Formula & Case & Theory & Mean Bader charge of Zr [e] & Mean Bader charge of O [e] \\
\hline
ZrO2 in the antipolar orthorhombic phase, space group Pbca (No. 61) & lattice-matched to the polar phase's (101) plane under -1% biaxial strain, in its own preferred orientation by energy & r2SCAN+rVV10 & 2.69 & -1.34 \\